Calculated properties

Al3SbTe3 in R3m, neutral Al vacancy by r2SCAN+rVV10 => change of the net moment by a vacancy 0.00 μB
TlGdSe2 in No. 166, V_Se^× by r2SCAN => change of the net moment by a vacancy 0.00 μB
WMn2Pt5 in No. 65, V_Mn^× by r2SCAN => change of the net moment by a vacancy -3.38 μB
Cd2SiO4 in No. 70, V_O^× by r2SCAN => change of the net moment by a vacancy 0.00 μB
Ni2Pd5Al8 in R-3m, neutral Ni vacancy by r2SCAN => change of the net moment by a vacancy 0.00 μB
Li2LuHfN3 in No. 160, V_N^× by r2SCAN => change of the net moment by a vacancy 0.00 μB
KBa6CaBi3Te3 in No. 146, V_Te^× by r2SCAN+rVV10 => change of the net moment by a vacancy 0.00 μB
Nb24O25 in No. 221, V_O^× by r2SCAN => change of the net moment by a vacancy 0.00 μB
HfAl8C7 in No. 166, V_Al^× by r2SCAN => change of the net moment by a vacancy 0.00 μB
AgCd2AlS4 in No. 31, V_Ag^× by r2SCAN+rVV10 => change of the net moment by a vacancy 0.00 μB
double perovskite Sr2YBiO6, V_O^× by r2SCAN+rVV10 => change of the net moment by a vacancy 0.00 μB
LiZn3In5Te2Se9 in C2, neutral Te vacancy by r2SCAN+rVV10 => change of the net moment by a vacancy 0.00 μB